Simulation summary

r2SCAN, Reuss's bound at 300 K gives RbTaMoO6 (P41) a r2SCAN Reuss-averaged bulk modulus at 300 K of 78.8 GPa.
r2SCAN, Reuss's bound at 300 K gives CuIn₃P₂S₂ (P4̄m2) a r2SCAN Reuss-averaged bulk modulus at 300 K of 68 GPa.